Formula	Space group	System	Method	Remark	Result
m-zirconia	-	Tc_Zr, charge +1, spin 1, about C1 symmetry, nucleus: O with 1 Tc at 2.13 Å, 3 Zr at 2.20 to 2.31 Å and 1 O at 2.42 Å, 2.13 Å from the atom with the most spin	r²SCAN on HSE06 geometries	-	electric quadrupole interaction constant eQV_zz/h of O-17 -4.18 MHz; spin density integrated over the atom's Voronoi cell 0.002 electrons
m-hafnium oxide	-	(Sr_Hf–Nb_Hf) defect complex, charge -2, spin 1/2, about C1 symmetry, nucleus: O with 1 Nb at 2.04 Å and 2 Hf at 2.06 to 2.12 Å, 2.04 Å from the atom with the most spin	HSE06	the sign means little, as η is near 1	electric quadrupole interaction constant eQV_zz/h of O-17 1.77 MHz; asymmetry parameter η 0.92
sapphire (alumina)	-	(Si_Al–Cl_O) defect complex, charge -1, spin 1/2, about C1 symmetry, nucleus: O with 3 Al at 1.82 to 1.88 Å and 1 Si at 2.03 Å, 2.03 Å from the atom with the most spin	r²SCAN on HSE06 geometries	-	electric quadrupole interaction constant eQV_zz/h of O-17 -1.94 MHz; spin density integrated over the atom's Voronoi cell 0.058 electrons
HfZrO4	Pc	Rh on Hf's site, polar orthorhombic phase, Hf and Zr in alternate (001) planes, charge -2, spin 1/2, about C1 symmetry, nucleus: O with 2 Zr at 2.14 to 2.22 Å, 1 Rh at 2.15 Å and 1 Hf at 2.22 Å, 2.15 Å from the atom with the most spin	r²SCAN on HSE06 geometries	-	electric quadrupole interaction constant eQV_zz/h of O-17 -1.86 MHz; spin density integrated over the atom's Voronoi cell 0.003 electrons
anatase (titanium dioxide)	-	Cr_Ti, charge +1, spin 1/2, about Cs symmetry, nucleus: O with 2 Ti at 1.88 to 1.92 Å and 1 Cr at 2.07 Å, 2.07 Å from the atom with the most spin	r²SCAN on HSE06 geometries	-	electric quadrupole interaction constant eQV_zz/h of O-17 1.88 MHz; spin density integrated over the atom's Voronoi cell 0.020 electrons